{"compound": "wurtzite SiGe", "space_group": "P63mc", "method": "PBE", "θ_D^el [K]": 448.5}
{"compound": "B2 CoFe", "space_group": "Pm-3m", "method": "PBEsol", "θ_D^el [K]": 504.1}